Computed values

Task: estimate the r2SCAN result for RbClF₂ [#194].
Answer: quadrupole coupling size (Cl) 144 MHz, highest NQR line (Cl) 71.9 MHz, field gradient Vzz (F) 22.2 ×10²¹ V/m² and field gradient's asymmetry (F) 0.00